RbZnAs (P6̄m2)
functional: PBEsol+D3(BJ)
harmonic average of the effective mass of holes over crystal directions: 0.168 m₀

KPN₂ (Fd3̄m)
functional: vdW-DF-cx
remark: doubtful
harmonic average of the effective mass of holes over crystal directions: 0.686 m₀

Sc₂Se₃ (Pnma)
functional: SCAN
harmonic average of the effective mass of holes over crystal directions: 0.545 m₀

ordered Ba₀.₂₅Ca₀.₇₅O (P6₃/mmc)
functional: PBEsol+D3(BJ)
harmonic average of the effective mass of holes over crystal directions: 0.692 m₀

ordered Mg₀.₂₅Cd₀.₂₅Hg₀.₅S (Cm)
functional: DFT (r2SCAN)
harmonic average of the effective mass of holes over crystal directions: 0.274 m₀

BaIn₂Se₂Te₂ (Cccm)
functional: DFT (r2SCAN)
harmonic average of the effective mass of holes over crystal directions: 0.763 m₀
highest Gamma-point phonon wavenumber of the calculated cell: 222.8 cm-1

Mg₂CuInSe₄ (I4̄2m)
functional: DFT (r2SCAN)
harmonic average of the effective mass of holes over crystal directions: 0.519 m₀

SrTiF₆ (R3̄m)
functional: PBEsol+U
remark: doubtful
harmonic average of the effective mass of holes over crystal directions: 2.798 m₀